Computed values

With LDA, we obtain for polar orthorhombic (Pca21) HfO2 with Y on 12.5% of the cation sites and compensating vacancies on 3.12% of the O sites (clamped to the polar phase's (001) plane at -2% biaxial strain, in its own lowest orientation, one quasi-random Hf28Y4O62 cell) (remark: not checked against measurements) an energy relative to the polar Pca21 film of -24.9 meV per formula unit. With r2SCAN, we obtain for vanadium at the Σ19 (116)[1-10] symmetric tilt boundary of body-centered cubic Mo (segregation site: most compressed Mo, boundary area per solute atom = 0.61 nm²) (remark: this method missed its lab check) a segregation energy from a substitutional site in bulk Mo (negative if bound) of -0.30 eV.